Calculations on a N dopant on a S site in π-GeS with r2SCAN+rVV10, against HSE06's band edges yield a nitrogen acceptor binding energy relative to the top of the valence band of 0.58 eV and a deepest defect level measured from the nearest band edge of 0.58 eV.